First-principles data

| compound | symmetry | system | theory | result |
|---|---|---|---|---|
| Fe4SeTe3 | P4mm | - | optB88-vdW | net magnetization 1.00 μB per atom |
| Cu2Al3 | Immm | under uniaxial strain of -0.8% in the [100] direction | GGA-PBEsol | near-Fermi-level density of states (DOS, window half-width ≈ 0.2 eV) 0.351 states/eV per atom; strain energy per atom 0.313 meV per atom; tension-positive uniaxial stress -0.566 GPa |